DFT results

When the (110) surface plane of WPd3Cu2 in P4/mmm, tetragonal (5.9 Å slab) is calculated with r2SCAN, the electron work function is 4.76 eV.

We ran HSE06 on a substitutional Ge impurity at the Al site (Ge_Al) (site 4 of 4) in InAl2P3 in P3m1, trigonal (substituted fraction x = 1/16) (remark: doubtful) and found that its calculated widest band gap in the vicinity of the Fermi level is 0.494 eV, its total spin magnetic moment of the cell is 0.500 Bohr magnetons and its maximum atom-resolved spin moment is 0.079 Bohr magnetons.

When the (010) surface plane of NbPdSi in Pnma, orthorhombic (7.5 Å slab) is calculated with PBEsol, the DOS within ~0.2 eV of E_F is 0.783 states/eV per atom.

We ran BEEF-vdW on Mo7Ag in C2/m, monoclinic and found that its DOS within ~0.4 eV of E_F is 0.746 states/eV per atom.

When PbF3 in Fm-3m, cubic is calculated with HSEsol, the CBM effective mass is 0.47 mₑ.

When a neutral Ag vacancy (next to 7 Ag and 5 Al) in Ag4Al3 in Immm (35-atom cell) is calculated with r2SCAN+D4, the DOS within ~0.4 eV of E_F is 0.270 states/eV per atom.

When ordered Zr0.5Ti0.5SeTe in P3m1, trigonal is calculated with LDA, the DOS within ~0.4 eV of E_F is 0.412 states/eV per atom.

We ran PBEsol on a substitutional Bi impurity at the In site (Bi_In) in In2S3 in R-3c, rhombohedral (substituted fraction x = 1/16) and found that its substitution energy is 0.81 eV.